Computed values

GGA-PBEsol run on BiNa₃(110) slab in No. 225, film 8.1 angstroms in thickness finished: work function = 3.60 eV
GGA-PBE run on TiSiGe(110) slab in No. 22, film 4.3 angstroms in thickness finished: work function = 3.80 eV
WC run on L12 PtFe₃(111) slab in No. 221, film 8.5 angstroms in thickness finished: work function = 4.94 eV
GGA-PBE run on WP(112̄0) slab in No. 187, film 11.3 angstroms in thickness finished: work function = 4.75 eV